Calculated properties

## C at the Σ13 (431)[1̄11] STGB in fcc Cu, most favorable interstitial site, 1 solute per 0.98 nm² of boundary
r2SCAN results
remark: this method missed its lab check
segregation energy from an interstitial site in bulk Cu (negative if bound): -0.85 eV

## C at the coincidence interface of Cu(111) with Ti-terminated TiN(111), one solute atom per 0.66 nm², matched at 4:3 surface cells, rotated by 30°, TiN strained by -2.4% and -2.4%
r2SCAN results
remark: not checked against measurements; an idealized interface, with no sites tried inside the TiN
segregation energy from an interstitial site in bulk Cu (negative if bound) (most stable site): -2.34 eV

## C at the Cu/rock-salt TaN coincidence interface (Cu(111) ∥ TaN(111), Ta-terminated), most stable interstitial configuration, interfacial area of 0.72 nm² per solute, 13:9 surface-cell matching, rotated 13.9°, strains of -2.3% and -2.3% applied to TaN
r2SCAN results
remark: not checked against measurements; an idealized interface, with no sites tried inside the TaN; the partner has distorted
segregation energy from an interstitial site in bulk Cu (negative if bound): -2.07 eV